{"formula": "monoclinic ordered Ru5Si0.5Ge0.5", "sg": "C2/m", "xc": "PET-OMat-S (machine-learned potential)", "remark": "doubtful: the cell and its end members may not have kept one structure", "enthalpy of mixing ΔH_mix from the Cmmm end members Ru5Si and Ru5Ge [meV atom⁻¹]": 1.726}